Formula & Symmetry & System & Theory & Remark & Result \\
\hline
reaction Co(O$_2$CH)(g) → Co(g) + O$_2$CH(g) & - & - & PBE0-D3(BJ)//ωB97X-D3(BJ) & not checked against measurements & bond strength (BDE, 0 K) 3.74 eV \\
CNH$_2$(ads) → NH$_2$(ads) + C(ads) on Mo(111) & - & - & r²SCAN+rVV10//rev-vdW-DF2 & the same calculation in rev-vdW-DF2 missed its lab check & forward activation barrier from the adsorbed reactant 0.95 eV \\
post-reaction complex for the gas-phase ligand metathesis GeCl$_4$ + AlI$_3$ → GeCl$_3$I + AlClI$_2$ & - & 2S+1 = 1 & ωB97M-V//ωB97X-D3(BJ) & not checked against measurements & H(298 K) − ΣH(free reactants, 298 K) -52.7 kJ/mol \\
dissociative electron attachment to gas-phase Fe(NO)$_2$ producing Fe(NO)⁻ and NO & - & - & PBE0-D3(BJ)//ωB97X-D3(BJ) & not checked against measurements & thermochemical threshold E$_{th}$(0 K) 1.22 eV \\
Cr–Hg pair (neutral atoms, isolated) & - & b = 0 trajectory on the lowest electronic state found, as a function of relative translational energy & scalar-relativistic LDA & not checked against measurements & r$_{min}$(E = 1000 eV) 0.650 Å; r$_{min}$(E = 3000 eV) 0.4677 Å \\
cubic Y2O3 & Ia-3 & Hf on Y's site next to N on O's site, charge +1, C1 symmetry, local vibrational mode: the only one, mainly a stretch of Hf-N & PBEsol at r²SCAN's lattice & its lab check passed, but had no case like this; may lie within the host's longitudinal optical band & harmonic wavenumber 621 cm^-1 \\
HCl on a GaN(0001) slab with 75% as many F as top Ga atoms & - & coverage 0.95 per nm², reacted: split into Cl (on Ga) and H (on F), 1 Cl-H bond opened & RPBE-D3//r²SCAN+rVV10 & not checked against measurements; the slab has an unscreened polarization field; other products may be lower & reactive adsorption energy from the gas (negative if exothermic) -1.11 eV \\
wurtzite GaN alloyed with Y at 8.33% of the cation sites & - & biaxially strained (+2%) (0001) film, single Ga$_{44}$Y$_4$N$_{48}$ SQS, coherent polarization reversal through the layered hexagonal phase & LDA & the same calculation in r2SCAN+rVV10 missed its lab check; real films switch at far lower fields & E$_c$ (intrinsic, max. path slope, forward) 34.2 MV/cm; E$_c$,int from the path's maximum slope, backward direction 34.2 MV/cm \\
GaSb-I & - & ruthenium interstitial & DD-RSH-CAM & - & distance between Ru and its nearest neighbor Ga in the 0 charge state 2.63 Å \\
the gas-phase dissociative electron attachment e⁻ + SiH3(NMe2) → SiH3 + NMe2⁻ & - & - & CCSD(T)//ωB97X-D3(BJ) & not checked against measurements & thermochemical threshold E$_{th}$(0 K) 3.32 eV \\
amorphous multicomponent oxide with In, Ga and Zn cations in a mole ratio of 1:1:4 & - & Zn atom (bonded to 4 O at 1.95 to 2.00 Å), pristine, quenched model 3 & r2SCAN & such values missed their lab check; a learned potential made the glass & ⁶⁷Zn NMR quadrupolar coupling parameter C_Q 12.2 MHz; EFG asymmetry parameter η 0.69 \\
the 180° domain wall on (100) in polar orthorhombic (Pca21) Hf0.5Zr0.5O2 & - & with the tetragonal pattern reversed and the polar layers in register, cations ordered in planes that alternate along c, at -2% biaxial strain across the polar axis & r²SCAN+rVV10 & not checked against measurements & domain wall energy 159.7 mJ/m²; barrier for the whole wall to move one step with oxygen crossing the cation plane 48.9 mJ/m²; field that removes the barrier for the whole wall to move at 0 K (with oxygen crossing the cation plane) 3.9 MV/cm; change in polarization across the wall, with oxygen crossing the cation plane 131.5 μC cm⁻²; wall-normal expansion -5 pm \\
Gd,F-codoped monoclinic HfO$_2$ (P21/c) with Gd on 6.25% of cation sites and F on 3.12% of anion sites & - & stress-free, Hf$_{30}$Gd$_2$O$_{62}$F$_2$ SQS supercell, one configuration & r²SCAN+rVV10 & not checked against measurements & shortest pseudocubic lattice parameter 5.127 Å; median of the three pseudocubic lattice parameters 5.203 Å; length of the longest pseudocubic cell edge 5.285 Å \\
HCN(ads) → CH(ads) + N(ads) on Si-terminated tetragonal WSi$_2$(112) & - & - & optB88-vdW//rev-vdW-DF2 & not checked against measurements; the surface itself rearranges & Δ$_r$E for separately adsorbed species -1.05 eV \\
the gas-phase dissociation RuF(OH) → RuF + OH & - & - & r²SCAN-D4//ωB97X-D3(BJ) & not checked against measurements & bond strength (BDE, 0 K) 4.27 eV \\
gaseous BCl(OH2) & - & name: aquachloroboron & PBE0-D3(BJ)//ωB97X-D3(BJ) & not checked against measurements & first vertical ionization energy 10.21 eV; IP_ad 7.05 eV; EA (vertical) 0.34 eV \\
missing O atom near the interface of amorphous SiO$_2$ with amorphous InGaZnO$_4$ & - & 2.2 Å into the amorphous InGaZnO4 from interface 2, total charge 0, reaction: the O vacancy + H2 → 2 H on its cations & r²SCAN+rVV10 + transition-state theory with a kT/h prefactor & one path at one site in one model; an end point may not be fully relaxed; the products have a lower arrangement; not checked against measurements & log10 of the backward rate constant in s⁻¹, including ZPE correction, at 125 °C -1.0; log10 of the backward rate constant in s⁻¹, including ZPE correction, at 400 °C 4.9 \\
MgF$_2$ (110) surface & - & reaction Mg* + F* + Sn(acac)2(g) → Mg(acac)* + SnF(acac)(g) at a top Mg atom (originally bonded to 5 F), 1.58 nm² surface cell & RPBE//r²SCAN+rVV10 & not checked against measurements & reaction energy of the ligand's uptake -0.17 eV \\
gas-phase reaction RhBr3 → RhBr2 + Br & - & - & PBE0-D3(BJ) & a ground state's spin is unsure & r(Rh-Br), leaving ligand, reactant geometry 2.287 Å; total bond order to the leaving ligand (Wiberg-Mayer analysis) 0.92; relaxed bond force constant k$_{relaxed}$ for the bond that dissociates 244 N/m; QTAIM charge of the leaving ligand in the reactant -0.22 e; bond snapping energy (electronic, unrelaxed fragments) 244 kJ/mol \\
monolayer WS$_2$ with an adsorbed Ru_4 cluster & - & minimum-energy configuration found, non-reacted with the surface & r²SCAN+rVV10 & this method missed its lab check; rests on an intact structure that is metastable against reacting with the surface & energy cost of dividing into two surface-bound clusters with 2 and 2 atoms 3.28 eV \\
polar orthorhombic (space group No. 29) Hf$_{0.5}$Zr$_{0.5}$O$_2$ co-substituted with La (3.12% of cation sites) and Ga (3.12% of cation sites) plus compensating O-site vacancies (1.56% of O sites) & - & σ = 0, Hf$_{15}$Zr$_{15}$LaGaO$_{63}$ SQS (one configuration), homogeneous P reversal through P4_2/nmc & r²SCAN+rVV10 & the tetragonal structure is distorted & mean anion displacement relative to the cations 0.521 Å; Z* of an anion averaged over its travel -1.96 e \\
surface reaction c-C6(ads) → chain-C6(ads) on Al$_3$Ti(110) with Al termination & - & chain-C6: a chain of bare carbon atoms, ring-C6: a ring of bare carbon atoms & rev-vdW-DF2 & not checked against measurements; the surface itself rearranges & Δ$_r$E for separately adsorbed species -0.43 eV \\
the gas-phase ligand exchange RhCl(PF3)2 + Si2H6 → RhH(PF3)2 + SiH3SiH2Cl & - & - & PW6B95-D3(BJ)//ωB97X-D3(BJ) & not checked against measurements & ΔH$_{rxn}$ at 298 K 10.9 kJ/mol \\
aqueous equilibrium [Pb(NH3)2(H2O)2]²⁺ + H2O ⇌ [Pb(NH3)2(OH)(H2O)2]⁺ + H⁺ & - & - & PBE0-D3(BJ)/SMD//B3LYP-D4 with 12 explicit outer waters & the same calculation in ωB97M-V/SMD missed its lab check; the method's mean absolute error on like measurements is 2.2 log units & ionisation constant pKa at 25 °C 4.7 \\